According to PBEsol, the neutral point defect v_Sc in AgScSrSSe2 (Cmcm, no. 63) (36-atom cell) has an average outward movement of the atoms coordinating the defect site of 0.248 Å and a max. displacement of host atoms of 0.924 Å.

At the r2SCAN level, the point defect Pb_In in InNaK2Sb2 (Cmce, no. 64) (1 in 4) (remark: doubtful: the moment doesn't fit the electron count, so bands are partly filled on this k-mesh) shows a net spin magnetisation per cell of 0.834 μB and a maximum site-projected spin moment of 0.099 μB.

According to r2SCAN, the neutral point defect Zn_Ag (site 2 of 3) in Ga3ZnAg4La2 (P-4m2, no. 115) (30-atom cell) has an average outward movement of the atoms coordinating the defect site of -0.046 Å and a max. displacement of host atoms of 0.055 Å.

According to r2SCAN+D3(BJ), a 2D sheet of ordered WSe1.5Te0.5 (Pm, no. 6) (1 layer) (remark: doubtful) has an electron affinity χ of 5.11 eV.

At the PBEsol+DMFT level, BiPd4InSb2 (Imm2, no. 44) shows a long-time d-shell moment in the paramagnet (maximum over sites) of 0.024 μB, a largest instantaneous d-electron local moment of 0.712 μB and a mass enhancement m*/m of 1.014.

At the r2SCAN level, the (100) face of Si2C (disilicon carbide) (I-4m2, no. 119) (6.5 Å film) shows an average nearest-neighbor distance of 1.922 Å, a slab thickness d between the centres of the outermost atoms of 5.572 Å and a shortest interatomic distance of 1.821 Å.

At the r2SCAN level, a (10-10)-cut slab of GaCo3Mg2 (about 8 Å thick (on the ordered crystal's own axes), with Fe for the outermost Co) shows a mean density of states in a window of roughly ±0.2 eV centred on EF of 0.569 states/eV per atom, a spin polarization around the Fermi energy of -22.87 % and a maximum site-projected spin moment of 2.829 μB.

According to r2SCAN+SOC, the (110) Mo8W2Nb surface (C2/m, no. 12) (8.3 Å film) has a work function of 4.12 eV.

According to HSE06, Ga3Mn2 (P4/m, no. 83) (remark: doubtful: it includes the strain energy of another functional's geometry) has an enthalpy of formation of -0.03 eV/atom.

According to PET-OMAD-S (machine-learned potential), the neutral point defect H_i in ZnAg14Au (Amm2, no. 38) (32-atom cell, from the pure elements) has a ΔEf of 0.58 eV.

According to LDA, the neutral point defect v_Mg in Ag2Au5Mg (C2/m, no. 12) (32-atom cell) has a mean density of states in a window of roughly ±0.4 eV centred on EF of 0.290 states/eV per atom.

At the r2SCAN level, SrPSe3 (P21/c) (remark: doubtful: it includes the strain energy of another functional's geometry) shows an enthalpy of formation of -1.13 eV/atom.

According to r2SCAN, Hf2Ni2Au (P4/mbm) has a V/N of 15.7 Å³/atom.

At the PBEsol level, Al6Ni3Co2Ru (P2/m, no. 10) shows a net magnetic moment μ of 0.05 μB per atom.

According to SevenNet-l3i5 (machine-learned potential), WTa3As4 (Cc, no. 9) (remark: doubtful: it relaxed to a cell whose proportions differ from the given one's by over 8%) has an isotropic aggregate VS of 2.191 km/s and an elastic-constant Debye temperature TD of 282.2 K.

At the r2SCAN level, the (10-11) Sn6V6Hf surface (P6/mmm, no. 191) (8.3 Å film) shows a mean density of states in a window of roughly ±0.2 eV centred on EF of 0.628 states/eV per atom.

At the r2SCAN+SOC level, the point defect Cu_Pd in PdPt3CaB (P6/mmm, no. 191) (1 in 6) shows a mean density of states in a window of roughly ±0.4 eV centred on EF of 0.400 states/eV per atom.

According to HSE06, the (110) Ga2BaGe2 surface (Cmcm, no. 63) (12.2 Å film) has a work function of 3.06 eV.

According to MS0, the point defect P_Se (site 3 of 3) in GaIn6Te4Se3 (Cm, no. 8) (1 in 9) has a mean density of states in a window of roughly ±0.4 eV centred on EF of 0.375 states/eV per atom.

At the r2SCAN+D3(BJ) level, the (111) surface of Rb2ReCl6 (Fm-3m) (5.7 Å film) (remark: not the ground state; doubtful: it includes the strain energy of another functional's geometry) shows a surface energy γ of 0.15 J/m2.

According to HSE03, the (110) surface of Y4Au5In (P4/mmm) (5.0 Å film) has a mean density of states in a window of roughly ±0.2 eV centred on EF of 0.683 states/eV per atom.

According to mBEEF, the (010) face of RbVO3 (rubidium metavanadate) (Pbcm, no. 57) (5.7 Å film) (remark: doubtful: it includes the strain energy of another functional's geometry) has a surface energy γ of 0.25 J/m2.

According to HSE06, ordered Mo0.5W2.5Si (P-4m2, no. 115) has an enthalpy of formation of -0.10 eV/atom.

At the SCAN level, the (100) Fr2AsOF5 surface (I4mm, no. 107) (12.7 Å film) shows a VBM depth below vacuum of 6.00 eV.